Calculated properties

beta-gallia [C2/m], Be replacing Ga next to C replacing O, charge +3, on the Ga site with 6 O at 1.94 to 2.07 Å and the O site with 4 Ga at 1.87 to 2.07 Å; r2SCAN meta-GGA (remark: such values missed their lab check); O 1s binding-energy shift from the defect-free crystal in the initial-state approximation (average of 2 atoms 1.9 Å from the defect center): 2.71 eV; O 1s binding-energy shift from the defect-free crystal in the initial-state approximation (average of 2 atoms 2.0 Å from the defect center): 1.35 eV; initial-state O 1s BE shift vs. pristine bulk (one atom, 2.4 Å from defect center): 0.93 eV; initial-state O 1s BE shift vs. pristine bulk (one atom, 3.1 Å from defect center): 1.50 eV; initial-state O 1s BE shift vs. pristine bulk (one atom, 3.5 Å from defect center): 1.50 eV; initial-state O 1s BE shift vs. pristine bulk (one atom, 3.6 Å from defect center): 0.62 eV